rev-vdW-DF2//r2SCAN+rVV10 predicts that the reaction SiH3CH3(g) → SiH2CH3* + H* (dissociative adsorption) at the two atoms of one dimer (bare Si and bare Si) on clean strained-Si (001) surface (2×1, −3.0% in-plane strain) (2.22 nm² cell) (remark: not checked against measurements) has an adsorption energy before reaction (negative if bound) of -0.52 eV and a reaction energy relative to the separated reactants of -2.07 eV.
HSE06-D3(BJ)//r2SCAN+rVV10 predicts that the reaction O-SiMe3* + H2O2 → O-SiMe2(OMe)* + H2O (oxidant's insertion; following O-H* + SiMe3(NMe2) → O-SiMe3* + HNMe2; the grafted Si is bonded to one O of the surface) on α-cristobalite SiO2(101) with 4.9 single silanols per nm² (1.63 nm² cell) (remark: not checked against measurements) has an adsorption energy before reaction (negative if bound) of -0.71 eV, a reaction energy from separated reactants to separated products of -3.56 eV, a ΔE_rxn from the separated reactants to the separated products, at the most favourable site found of -3.78 eV, a pre-desorption reaction energy, from separated reactants to adsorbed products of -4.23 eV and a desorption energy of the volatile product of 0.66 eV.